Computed values

AuHf2(001) in I4/mmm, No. 139, 17.3 Å thin film / GGA-PBEsol / work function Φ 4.13 eV
PdNiSi2, (010) film, about 11 Å thick (on the ordered crystal's own axes), with Sn for the outermost Si / GGA-PBEsol / work function Φ 4.50 eV
Sb2SeTe2(010) in Pm, No. 6, 6.3 Å thin film / rSCAN / work function Φ 4.51 eV
NiPdGeSi, (100) film, ≈8-Å-thick layer, indices in the ordered crystal's lattice basis / r²SCAN / work function Φ 4.66 eV